Task: estimate the HSE06 ΔSCF on r2SCAN+rVV10 geometries result for a Ga atom (bonded to 2 C, and to O of the surface) of intact adsorbed GaEt3 on clean amorphous InGaZnO$_{4}$ (coverage 0.86 per nm²) (remark: its lab check passed, but had no case like this; one small patch, and a learned potential made the glass; partly dissociated, with a bond stretched by over 18%; its calibration, in a metal, may not carry over; at best metastable, as a reacted form is lower).
Answer: core-level Ga 2p3/2 binding energy (from the vacuum level of the adsorbate-free surface, calibrated to one measured line) 1123.06 eV